* K2Zn2MnTe4 (C2/m): r2SCAN+rVV10 conduction-band density-of-states effective mass 0.94 m_0, conduction band effective density of states Nc at 300 K 2.3e+19 per cm³, separation between the lowest conduction band and the next one of the same spin 0.01 eV, effective mass of holes 0.61 m_0, DOS effective mass m*_DOS (holes) 2.5 m_0, Nv at 300 K 9.9e+19 per cm³